First-principles data

When dissociation of adsorbed Ru(CH2C(CH)CH2)(CO)3 into adsorbed Ru(CO)3 and adsorbed CH2C(CH)CH2 on Ru(10-15) is calculated with r2SCAN+rVV10//rev-vdW-DF2 (remark: this method puts whole depositions too far uphill), the reaction energy (each species adsorbed separately) is -0.61 eV.

We ran optB88-vdW//r2SCAN+rVV10 on the reaction Ru(EtCp)(dmpd) → Ru(dmpd)* + EtCp* (Ru(EtCp)(dmpd) = (2,4-dimethylpentadienyl)(ethylcyclopentadienyl)ruthenium) at a full inhibitor layer of trimethoxy(propyl)silane (bound by Si(nPr)(OMe)3 → SiC5H13O2* + CH3O*; 1.7 per nm²) on TiN (100), bare (1.78 nm² periodic slab model) (remark: not checked against measurements; a product has no bond to the surface, and might desorb; a spectator ligand has slipped on or left its metal) and found that its reaction energy (from the separated reactants to the adsorbed products) is 0.97 eV.